compound	symmetry	system	theory	result
PdLa₂Te	R-3m, No. 166	-	DFT (r2SCAN)	atomic volume 31.5 A^3/atom
FeSi-type RuSi	P213	-	GAM	atomic volume 12.4 A^3/atom
ordered AuTlI₁.₅Br₂.₅	P1, No. 1	+3% biaxial (001) strain at constant perpendicular cell length	rVV10	theoretical band gap 0.43 eV
AgCoS2	C2/m	-	DFT (r2SCAN)	crystal density 5.587 g cm⁻³; ⟨dNN⟩ 2.283 angstrom; cell length a 5.800 angstrom; lattice parameter b 3.349 angstrom; cell length c 7.327 angstrom; β (conventional cell) 105.3 degrees